DFT results

r2SCAN meta-GGA gives a (100) slab of SrAuP (I41md) (d_slab = 8.5 Å) a ⟨dNN⟩ of 2.634 angstrom, a film thickness t from the outermost nuclear positions of 6.609 angstrom and a shortest interatomic distance of 2.333 angstrom. DFT (PBEsol) gives the (110) surface of ThNiPb (F-43m) (11.6 Å film) a surface energy per unit area of 1.42 J/m². HISS predicts that a (111) slab of Sc2CrH6 (Fm-3m) (d_slab = 7.5 Å) (remark: doubtful: it includes the strain energy of another functional's geometry) has a surface energy per unit area of 1.09 J/m². DFT-LDA gives a (100) slab of Cu5Zn2Al (I4/mmm) (d_slab = 3.7 Å) (remark: doubtful) an E_vac − EF of 4.31 eV. rVV10 predicts that neutral interstitial Ni (Ni_{i}) in TaNiTe2 (Pmna) (cell size N_atoms = 32) has a density of states within about 0.4 eV of the Fermi energy of 0.508 states/eV per atom. DFT (PBEsol) predicts that a (010) slab of Ga2SSe2 (Cm) (d_slab = 7.5 Å) has a CBM depth below vacuum of 4.10 eV. PET-OMat-S (machine-learned potential) predicts that Ba2HgSb2 (Cmc21) has a bulk modulus of 28 GPa. DFT (PBEsol) gives neutral N on the C site (NC) (next to 6 Hf) in ordered Hf1.5Ti0.5CN (P4/mmm) (32-atom cell, chemical potentials of the pure elements) a formation enthalpy of -1.83 eV.